Simulation summary

r2SCAN+rVV10 gives Mg4GeSe6 in Cc a mean atoms-in-molecules (AIM) basin volume for Mg of 7.0 Å³, a mean atoms-in-molecules (AIM) basin volume for Ge of 14.3 Å³ and a mean atoms-in-molecules (AIM) basin volume for Se of 39.0 Å³. DFT (r2SCAN) predicts that Ti6PdN4 in Cmcm has a density of electronic states at εF of 0.44 per eV per atom. DFT (r2SCAN) predicts that CeThPu2P4 in P2/m has a volume per atom of 25 A^3/atom. DFT (r2SCAN) gives TaZn2N3 in Cmc21 an electron effective mass along [001] of 0.46 m0, an effective electron mass in the a direction of 1.2 m0 and a conduction-band effective mass along b of 1.3 m0. DFT (r2SCAN) predicts that Ag5PtPd4 in P-1 has a single-crystal elastic constant C11 of 231 GPa, a single-crystal elastic constant C12 of 102 GPa, a single-crystal elastic constant C13 of 112 GPa, a single-crystal elastic constant C22 of 213 GPa, a single-crystal elastic constant C23 of 118 GPa and a single-crystal elastic constant C33 of 205 GPa. DFT (r2SCAN) predicts that Al2Ga2Co3 in R-3m has a nearest-neighbour bond length d(Co–Al) of 2.41 angstrom and a nearest-neighbour bond length d(Co–Ga) of 2.42 angstrom. hybrid DFT (HSE06) predicts that CrPdO4 in Cmcm has a calculated minimum direct energy gap of 2.13 eV. DFT (r2SCAN) predicts that AuAg4La in F-43m has an ε2^inter(0.5 eV) of 163, an ε2^inter(0.75 eV) of 53, an ε2^inter(1 eV) of 20, an ε2^inter(1.25 eV) of 6.9, an ε2^inter(1.5 eV) of 7.5 and an ε2^inter(2 eV) of 14. DFT (r2SCAN) gives RhMgTe in F-43m a bare intraband plasma frequency ħω_p of 5.11 eV, a position of the lowest plasmon resonance of 17.42 eV, a percentage of solar radiation absorbed by an opaque slab of 51 %, a luminous transmittance of a 10 nm thick film of 59 % and a mean imaginary part of the interband dielectric function from 800 to 2500 nm of 5.8. r2SCAN+U predicts that MoMnBa2O6 in R-3m has a magnetic moment of 0.0 μ_B/atom. hybrid DFT (HSE06) gives Li2SiOS2 in Cmc21 a calculated VBM–CBM gap of 4.8 eV. r2SCAN+U gives Ti4Ca4O11 in P1 a single-crystal elastic constant C44 of 92.9 GPa, a single-crystal elastic constant C55 of 87.4 GPa, a single-crystal elastic constant C66 of 69.3 GPa, a single-crystal elastic constant C14 of 1.2 GPa, a single-crystal elastic constant C15 of 1.9 GPa and a single-crystal elastic constant C16 of 6.1 GPa. DFT (r2SCAN) gives Ni7Cr3 in C2/m a bare plasma frequency ωpl of 2.22 eV, an rms Fermi velocity ⟨v_F²⟩^(1/2) of 1.36 ×10⁵ m/s, a product of resistivity and mean free path of 15.8 ×10⁻¹⁶ Ω m², a lowest Drude plasma frequency of 1.58 eV, a ħω_p (max) of 3.00 eV and a product of bulk resistivity and mean free path (ρ0λ) along the optimal axis of 10.0 ×10⁻¹⁶ Ω m². DFT (r2SCAN) gives GaAgMgSc in F-43m a ΔHf of -0.4 eV per atom. DFT (r2SCAN) gives Ga2Ag6La in P4/mmm a real part of the dielectric constant at a wavelength of 633 nm of -12 and an imaginary part of the relative permittivity at 633 nm of 14. r2SCAN+U predicts that YFe2O4 in P-1 has a bulk elastic modulus of 158 GPa.